{"compound": "near-interface P_Si in SiO2/4H-SiC (polar faces)", "system": "3.2 Å into the 4H-SiC from interface 1, the Si face, (0001), of 4H-SiC against SiO2", "method": "r2SCAN", "remark": "one site in one model; one charge is only metastable; the same calculation in HSE06 missed its lab check", "trap energy ET − EV for the +1/0 transition, with EV of 4H-SiC [eV]": 2.93, "trap energy ET − EV for the 0/-1 transition, with EV of 4H-SiC [eV]": 3.02}
{"compound": "Si dangling bond (backed by three C) with added SH near the interface of Al2O3 on 4H-SiC(0001)", "system": "0.9 Å into the 4H-SiC from interface 1, the Si face, (0001), of 4H-SiC against Al2O3", "method": "HSE06", "remark": "one site in one model; a metastable level; a lower structure may be missing; the passivant also bonds to other atoms; the passivant doesn't stay bonded at the defect; the defect moves or rebonds away from this site; its depth differs with its charge; this method missed its lab check", "trap energy ET − EV for the +2/+1 transition, with EV of 4H-SiC [eV]": 0.72}